First-principles data

Compound  Symmetry  Method  Result
WPt5Cu4  P4/mmm  DFT-r2SCAN  closest Pt–Cu contact distance 2.61 angstrom; closest W–Pt contact distance 2.74 angstrom
ordered CdTe0.5S0.5  R3m, #160  r2SCAN+rVV10  closest Cd–S contact distance 2.53 angstrom; closest Cd–Te contact distance 2.77 angstrom
La6Ni2Rh  P2_1/c, #14  DFT-r2SCAN  closest La–Rh contact distance 2.77 angstrom; closest La–Ni contact distance 2.78 angstrom
Cu2Sc3Ti  P4mm, #99  DFT-r2SCAN  closest Ti–Cu contact distance 2.62 angstrom; closest Sc–Cu contact distance 2.77 angstrom
AlCl4Tl  Pnma, #62  r2SCAN+rVV10  closest Al–Cl contact distance 2.14 angstrom; closest Tl–Cl contact distance 3.27 angstrom
Ba2Ga4InPt3  P-4m2, #115  DFT-r2SCAN  closest Pt–Ga contact distance 2.59 angstrom; closest In–Ga contact distance 2.72 angstrom; closest Ba–Ga contact distance 3.42 angstrom
FeIn2K3O6  C2/m, #12  r2SCAN+U  closest Fe–O contact distance 2.10 angstrom; closest In–O contact distance 2.21 angstrom; closest K–O contact distance 2.66 angstrom
C10H13ClN2O4S  C2/m, #12  r2SCAN+rVV10  closest O–S contact distance 1.45 angstrom; closest C–Cl contact distance 1.73 angstrom
La3Pt  Pnma, #62  DFT-r2SCAN  closest La–Pt contact distance 2.94 angstrom
As2FeTi6  P-62m, #189  DFT-r2SCAN  closest Ti–Fe contact distance 2.40 angstrom; closest Ti–As contact distance 2.67 angstrom
NaSr3IrO6  R-3c  DFT-r2SCAN  closest Ir–O contact distance 1.99 angstrom; closest Na–O contact distance 2.37 angstrom; closest Sr–O contact distance 2.53 angstrom
Cl8H2NaOs  C2/m, #12  r2SCAN+rVV10  closest H–Cl contact distance 1.30 angstrom; closest Os–Cl contact distance 2.30 angstrom; closest Na–Cl contact distance 2.75 angstrom
AsHNa2Sr  P4/mmm, #123  DFT-r2SCAN  closest Na–H contact distance 2.28 angstrom; closest Sr–H contact distance 2.55 angstrom; closest Sr–As contact distance 3.23 angstrom
KEuPS4  P21/m  r2SCAN+rVV10  closest P–S contact distance 2.03 angstrom; closest Eu–S contact distance 2.93 angstrom; closest K–S contact distance 3.24 angstrom
Ag3CaZn2  P6_3/mmc, #194  DFT-r2SCAN  closest Ag–Zn contact distance 2.63 angstrom; closest Ca–Ag contact distance 3.12 angstrom
As4FeV3  Pm, #6  DFT-r2SCAN  closest Fe–As contact distance 2.45 angstrom; closest V–As contact distance 2.46 angstrom
BaPd3Sn  Imma, #74  DFT-r2SCAN  closest Pd–Sn contact distance 2.64 angstrom; closest Ba–Pd contact distance 3.31 angstrom
AlHgITe  P3m1, #156  r2SCAN+rVV10  closest Al–I contact distance 2.47 angstrom; closest Al–Te contact distance 2.67 angstrom; closest Hg–I contact distance 3.77 angstrom
Ti3RuTe6  R-3  DFT-r2SCAN  closest Ru–Te contact distance 2.70 angstrom; closest Ti–Te contact distance 2.78 angstrom
Au4Ge2Zr3  P-62m, #189  DFT-r2SCAN  closest Au–Ge contact distance 2.55 angstrom; nearest-neighbour spacing d(Au–Au) 2.76 angstrom; closest Zr–Au contact distance 2.83 angstrom
Sc2MnC2  C2/m  DFT-r2SCAN  closest Mn–C contact distance 1.91 angstrom; closest Sc–C contact distance 2.22 angstrom
BaSr2Sn3O9  C2  DFT-r2SCAN  closest Sn–O contact distance 2.05 angstrom; closest Sr–O contact distance 2.53 angstrom; closest Ba–O contact distance 2.66 angstrom
Co3TaTi2  Imma, #74  DFT-r2SCAN  closest Ti–Co contact distance 2.58 angstrom; closest Ta–Co contact distance 2.63 angstrom
Ca3Ga3Ge2Ru  P-62m, #189  DFT-r2SCAN  closest Ru–Ga contact distance 2.69 angstrom; closest Ga–Ge contact distance 2.73 angstrom; closest Ca–Ru contact distance 2.88 angstrom
Au7Ca3Ge4  C2/m, #12  DFT-r2SCAN  closest Au–Ge contact distance 2.57 angstrom; closest Ca–Ge contact distance 3.10 angstrom; closest Ca–Au contact distance 3.12 angstrom
LaRuAl11  C2/m  DFT-r2SCAN  nearest-neighbour spacing d(Al–Al) 2.60 angstrom; closest Ru–Al contact distance 2.60 angstrom; closest La–Al contact distance 3.28 angstrom
Ba3Rh2O7  I4/mmm  DFT-r2SCAN  closest Rh–O contact distance 2.00 angstrom; closest Ba–O contact distance 2.70 angstrom
C10H6CaN4O4  I4_1/amd, #141  r2SCAN+rVV10  closest C–H contact distance 1.08 angstrom; closest C–O contact distance 1.25 angstrom; closest C–N contact distance 1.33 angstrom; closest Ca–O contact distance 2.35 angstrom
Br12CaMn5  C2/m, #12  r2SCAN+U+rVV10  closest Mn–Br contact distance 2.70 angstrom; closest Ca–Br contact distance 2.85 angstrom
Ta2PdSe4S2  C2/m  r2SCAN+rVV10  closest Pd–Se contact distance 2.45 angstrom; closest Ta–S contact distance 2.49 angstrom
AlNNiSc  P4/nmm, #129  DFT-r2SCAN  closest Al–N contact distance 1.89 angstrom; closest Sc–N contact distance 2.11 angstrom; closest Ni–Al contact distance 2.34 angstrom
Ac2CGe2Sc2  I4/mmm, #139  DFT-r2SCAN  closest Sc–C contact distance 2.27 angstrom; closest Ac–C contact distance 2.72 angstrom; closest Sc–Ge contact distance 3.02 angstrom